Computed values

Boltzmann equation in PET-MAD, on a structure that the potential relaxed and DFT didn't predicts that orthorhombic AgIn$_{2}$Se$_{3}$I (Imm2, #44) (temperature: 300) has a direction-averaged lattice thermal conductivity at 300 K from the phonon BTE with a machine-learning interatomic potential of 0.84 W/m·K, a maximum directional lattice thermal conductivity κ$_{lat}$ at T = 300 K (BTE with MLIP force constants) of 0.92 W/m·K, a lattice thermal conductivity along the least conductive direction at 300 K (BTE, machine-learned potential) of 0.74 W/m·K, a lattice thermal conductivity anisotropy ratio κ$_{max}$/κ$_{min}$ at 300 K (BTE, machine-learned potential) of 1.25, a directionally averaged lattice thermal conductivity κ$_{L}$ of the isotopically pure crystal at 300 K from the phonon BTE with an ML potential of 0.84 W/m·K and an average fractional linewidth Γ/ω at T = 300 K from the phonon BTE with an ML potential of 5.9 %.
Boltzmann equation in PET-MAD, on a structure that the potential relaxed and DFT didn't gives tetragonal LaThN$_{2}$I (I4mm, #107) (temperature: 300) a direction-averaged lattice thermal conductivity at 300 K from the phonon BTE with a machine-learning interatomic potential of 7.76 W/m·K, a maximum directional lattice thermal conductivity κ$_{lat}$ at T = 300 K (BTE with MLIP force constants) of 10.80 W/m·K, a lattice thermal conductivity along the least conductive direction at 300 K (BTE, machine-learned potential) of 1.68 W/m·K, a lattice thermal conductivity anisotropy ratio κ$_{max}$/κ$_{min}$ at 300 K (BTE, machine-learned potential) of 6.43, a directionally averaged lattice thermal conductivity κ$_{L}$ of the isotopically pure crystal at 300 K from the phonon BTE with an ML potential of 7.76 W/m·K and an average fractional linewidth Γ/ω at T = 300 K from the phonon BTE with an ML potential of 1.3 %.
Boltzmann equation in PET-MAD, on a structure that the potential relaxed and DFT didn't predicts that cubic CaRh$_{2}$O$_{4}$ (Fd-3m, #227) (temperature: 300, grain: 20) has a direction-averaged lattice thermal conductivity at 300 K from the phonon BTE with a machine-learning interatomic potential of 18.01 W/m·K, a maximum directional lattice thermal conductivity κ$_{lat}$ at T = 300 K (BTE with MLIP force constants) of 18.01 W/m·K, a lattice thermal conductivity along the least conductive direction at 300 K (BTE, machine-learned potential) of 18.01 W/m·K, a lattice thermal conductivity anisotropy ratio κ$_{max}$/κ$_{min}$ at 300 K (BTE, machine-learned potential) of 1.00, a directionally averaged lattice thermal conductivity κ$_{L}$ of the isotopically pure crystal at 300 K from the phonon BTE with an ML potential of 18.13 W/m·K and an average fractional linewidth Γ/ω at T = 300 K from the phonon BTE with an ML potential of 0.7 %.
Boltzmann equation in PET-OMat, on a structure that the potential relaxed and DFT didn't gives tetragonal Li$_{3}$VO$_{4}$ (I-42m, #121) (temperature: 300) a direction-averaged lattice thermal conductivity at 300 K from the phonon BTE with a machine-learning interatomic potential of 12.49 W/m·K, a maximum directional lattice thermal conductivity κ$_{lat}$ at T = 300 K (BTE with MLIP force constants) of 12.70 W/m·K, a lattice thermal conductivity along the least conductive direction at 300 K (BTE, machine-learned potential) of 12.05 W/m·K, a lattice thermal conductivity anisotropy ratio κ$_{max}$/κ$_{min}$ at 300 K (BTE, machine-learned potential) of 1.05, a directionally averaged lattice thermal conductivity κ$_{L}$ of the isotopically pure crystal at 300 K from the phonon BTE with an ML potential of 12.61 W/m·K and an average fractional linewidth Γ/ω at T = 300 K from the phonon BTE with an ML potential of 1.5 %.